First-principles data

compound; space group; theory; result
Ca1 Cu1 Ga5; P4/mmm; DFT-r2SCAN; "bare conduction-electron plasma energy E_p 6.91 eV; minimum unscreened plasma energy over polarizations 5.79 eV; lowest plasmon frequency 13.69 eV; Q_LSP (−ε′/ε″) at 633 nm 0.66; solar absorptivity of the opaque material 23 %; visible light transmittance of a 10 nm film 14 %"
Ni2 Si1 Ta3; Fd-3m; DFT-r2SCAN; "bare conduction-electron plasma energy E_p 1.63 eV; Q_LSP (−ε′/ε″) at 633 nm 0.05; solar absorptivity of the opaque material 40 %; visible light transmittance of a 10 nm film 23 %; mean ε2 over 800–2500 nm (interband only, no Drude term) 59"
Al2 Cu1 Ru1; Cmme; DFT-r2SCAN; "bare conduction-electron plasma energy E_p 3.30 eV; minimum unscreened plasma energy over polarizations 3.08 eV; lowest plasmon frequency 19.18 eV; solar absorptivity of the opaque material 53 %; visible light transmittance of a 10 nm film 30 %; spectral width of the indefinite-permittivity range 0.00 eV"
Al3 Hf2 Si2; C2/m; DFT-r2SCAN; "bare conduction-electron plasma energy E_p 4.55 eV; minimum unscreened plasma energy over polarizations 4.09 eV; lowest plasmon frequency 17.53 eV; solar absorptivity of the opaque material 40 %; visible light transmittance of a 10 nm film 20 %; spectral width of the indefinite-permittivity range 0.00 eV"
Ca1 N6 Y5; C2/m; DFT-r2SCAN; "bare conduction-electron plasma energy E_p 2.87 eV; minimum unscreened plasma energy over polarizations 2.79 eV; lowest plasmon frequency 1.32 eV; transparency bandwidth above the plasmon resonance 0.00 eV; solar absorptivity of the opaque material 69 %; visible light transmittance of a 10 nm film 64 %"
Pt3Ag2; R-3m; DFT-r2SCAN; "bare conduction-electron plasma energy E_p 6.85 eV; minimum unscreened plasma energy over polarizations 4.67 eV; lowest plasmon frequency 23.92 eV; Q_LSP (−ε′/ε″) at 633 nm 0.83; solar absorptivity of the opaque material 28 %; visible light transmittance of a 10 nm film 28 %"
Ba2Pd3In6; P-62m; DFT-r2SCAN; "bare conduction-electron plasma energy E_p 3.88 eV; minimum unscreened plasma energy over polarizations 3.53 eV; lowest plasmon frequency 10.69 eV; Q_LSP (−ε′/ε″) at 633 nm 0.61; solar absorptivity of the opaque material 34 %; visible light transmittance of a 10 nm film 31 %"
Hf1 Rh6 V1; P4/mmm; DFT-r2SCAN; "bare conduction-electron plasma energy E_p 5.40 eV; minimum unscreened plasma energy over polarizations 5.14 eV; lowest plasmon frequency 10.09 eV; Q_LSP (−ε′/ε″) at 633 nm 0.34; solar absorptivity of the opaque material 31 %; visible light transmittance of a 10 nm film 11 %"
Al5 Ir1 La1 Pt1; Imm2; DFT-r2SCAN; "bare conduction-electron plasma energy E_p 4.77 eV; minimum unscreened plasma energy over polarizations 3.96 eV; lowest plasmon frequency 15.25 eV; Q_LSP (−ε′/ε″) at 633 nm 0.12; solar absorptivity of the opaque material 40 %; visible light transmittance of a 10 nm film 25 %"
B4 Ti1 Y1; P6/mmm; DFT-r2SCAN; "bare conduction-electron plasma energy E_p 5.37 eV; minimum unscreened plasma energy over polarizations 4.71 eV; lowest plasmon frequency 19.78 eV; solar absorptivity of the opaque material 50 %; visible light transmittance of a 10 nm film 28 %; spectral width of the indefinite-permittivity range 0.00 eV"
Ag1 Al1 Ta1; P2_1/m; DFT-r2SCAN; "bare conduction-electron plasma energy E_p 4.38 eV; minimum unscreened plasma energy over polarizations 3.85 eV; lowest plasmon frequency 15.85 eV; solar absorptivity of the opaque material 46 %; visible light transmittance of a 10 nm film 19 %; spectral width of the indefinite-permittivity range 0.00 eV"
Ge1 La2 Rh4 Sn3; P-4m2; DFT-r2SCAN; "bare conduction-electron plasma energy E_p 3.81 eV; minimum unscreened plasma energy over polarizations 2.32 eV; lowest plasmon frequency 12.61 eV; Q_LSP (−ε′/ε″) at 633 nm 0.00; solar absorptivity of the opaque material 43 %; visible light transmittance of a 10 nm film 32 %"